Simulation summary

DFT (PBEsol) gives theta-phase CuAl<sub>2</sub>, (101)[010] symmetric tilt GB, Co on Al site (one solute atom per 0.92 nm²) (remark: not checked against measurements; a lower structure of the clean boundary exists) a solute binding energy at the most stable site relative to a substitutional site in bulk CuAl<sub>2</sub>, negative if bound of -1.00 eV.